At the hybrid DFT (HSE06) level, Zn on the Mo site in 3R-MoS$_2$ in R3m shows a d$_{NN}$(Zn–S) at q = -3 of 2.45 Å and a Δr(Zn) from the lattice site, q = -3 of 0.02 Å.